{"compound": "Al5PAs3Sb", "space_group": "Imm2", "method": "PET-OMAD-S (machine-learned potential)", "B_0 [GPa]": 66}
{"compound": "CuFe₂Si", "space_group": "Fm3̄m", "method": "MACE-MPA-0 (machine-learned potential)", "B_0 [GPa]": 186}
{"compound": "C₆H₂₂Br₄N₂Sn", "space_group": "P1̄", "method": "rVV10", "B_0 [GPa]": 14}
{"compound": "Eu₃SnSeTe₃", "space_group": "R3m", "method": "MACE-MPA-0 (machine-learned potential)", "B_0 [GPa]": 39}
{"compound": "CuAgSn₆", "space_group": "R3̄", "method": "SevenNet-l3i5 (machine-learned potential)", "B_0 [GPa]": 50}
{"compound": "Pd₂Cu₅", "space_group": "C2/c", "method": "EAM (force field)", "B_0 [GPa]": 132}
{"compound": "SrCaFeH6", "space_group": "F-43m", "method": "MACE-MPA-0 (machine-learned potential)", "B_0 [GPa]": 56}
{"compound": "AgTl₅", "space_group": "I4/mcm", "method": "PET-OMat-S (machine-learned potential)", "B_0 [GPa]": 25}
{"compound": "CsH₃Cd₂S₂O₁₀", "space_group": "C2/m", "system": "keeping the CsH₃Cu₂S₂O₁₀ lattice", "method": "SevenNet-0 (machine-learned potential)", "B_0 [GPa]": 26}
{"compound": "Ge3H10Cl2N2O4", "space_group": "P-1", "method": "MACE-MPA-0+D3(BJ) (machine-learned potential)", "B_0 [GPa]": 21}
{"compound": "BaPb2Te2Se", "space_group": "Immm", "method": "PET-OMat-S (machine-learned potential)", "B_0 [GPa]": 36}
{"compound": "SrTlO₆Cl", "space_group": "P312", "method": "DFT (PBEsol)", "B_0 [GPa]": 87}